Simulation summary

| Formula | Space group | Functional | Result |
|---|---|---|---|
| In3 Rh1 Y2 | No. 25 | r2SCAN | density of states at the Fermi level 0.51 per eV per atom |
| Cd3 Cl8 Zn1 | No. 166 | r2SCAN+rVV10 | energy spacing of the two uppermost valence bands 0.00 eV |
| Ba2Zn3In5 | Ibam | r2SCAN | E_f -0.44 eV per atom |
| Cd1 Ce2 Cu2 | No. 12 | r2SCAN | principal component of the electric field gradient at the copper site 6.07 ×10²¹ V/m²; (Vxx − Vyy)/Vzz at the Cu site 0.31; magnitude of CQ(Cu) 32.3 MHz; maximum copper nuclear quadrupole resonance (NQR) frequency 16.4 MHz; principal component of the electric field gradient at the cadmium site -8.88 ×10²¹ V/m²; (Vxx − Vyy)/Vzz at the Cd site 0.60 |
| Cu2 Mg1 Zn1 | No. 123 | r2SCAN | reflectivity for light of wavelength 450 nm 65 %; reflectivity for light of wavelength 550 nm 43 %; reflectivity for light of wavelength 633 nm 71 %; reflectivity for light of wavelength 650 nm 76 % |
| Pd5SbSe2 | I4/mmm | r2SCAN+rVV10 | interband ε2 averaged over 800–2500 nm 23 |
| C15H13FN2S | P-1 | r2SCAN+rVV10 | average QTAIM charge of C 0.15 e; average QTAIM charge of H 0.07 e; average QTAIM charge of N -1.30 e; average QTAIM charge of S 0.14 e; average QTAIM charge of F -0.70 e |
| H2 Yb1 | No. 225 | r2SCAN | color coordinate L* 36; CIE a* 32; yellowness (b*) -2; C* value in CIELAB color space 32 |
| Y6IrAg5 | Cmmm | r2SCAN | average QTAIM charge of Y 1.61 e; average QTAIM charge of Ir -2.50 e; average QTAIM charge of Ag -1.43 e |
| Br8 Mn1 Pb3 | No. 21 | r2SCAN+U+rVV10 shifted to the HSE06 gap | direct absorption onset at α = 1 μm⁻¹ 2.94 eV; theoretical absorption edge offset above Eg 0.08 eV; direct absorption onset at α = 10 μm⁻¹ 3.23 eV; direct absorption coefficient at 589 nm 0.00 per μm; ideal solar cell efficiency η (thickness L = 0.5 μm, direct absorption) 5.2 % |
| Ba1 Ca1 K2 Sb2 | No. 26 | r2SCAN + SOC | valence-band spin splitting Δv 84 meV; spin-splitting coefficient αVB 0.95 eV Å; conduction-band spin splitting 0.00 meV; spin-splitting coefficient αCB 0.07 eV Å |
| MgAl8 | I4/mmm | r2SCAN | principal component of the electric field gradient at the magnesium site 0.17 ×10²¹ V/m²; (Vxx − Vyy)/Vzz at the Mg site 0.00; magnitude of CQ(Mg) 0.799 MHz; maximum magnesium nuclear quadrupole resonance (NQR) frequency 0.240 MHz |